Crystal, Space group, System, Functional, Remark, log10 of the vacancy-to-host-atom ratio at which half of the hydrogen is trapped at 100 °C, log10 of the vacancy-to-host-atom ratio at which half of the hydrogen is trapped at 400 °C, log10 of the vacancy-to-host-atom ratio at which half of the hydrogen is trapped at 800 °C
RuSi, "Pm-3m, no. 221", one H atom captured by the Si monovacancy, r²SCAN+rVV10 on rescaled r²SCAN geometries, not checked against measurements, -18.4, -10.4, -6.8
WN, Pm-3m, H trapped at a vacancy of W, r2SCAN meta-GGA, not checked against measurements, -11.9, -7.3, -5.1
W2C, P-31m, "H trapped at a vacancy of C, the lowest of the inequivalent C sites", r2SCAN meta-GGA, not checked against measurements, -6.8, -3.8, -2.3
Rh, "Fm-3m, no. 225", H at a vacancy trap site, r²SCAN+rVV10 on rescaled r²SCAN geometries, not checked against measurements, -7.1, -4.2, -2.9
Pd2Si, "P-62m, no. 189", "one H atom captured by the Pd monovacancy, lowest in energy of the symmetry-distinct Pd sites", RPBE on rescaled r²SCAN geometries, not checked against measurements, -4.0, -2.0, -1.0
NbC, "Fm-3m, no. 225", one H atom captured by the C monovacancy, r2SCAN meta-GGA, not checked against measurements, -28.3, -15.6, -9.9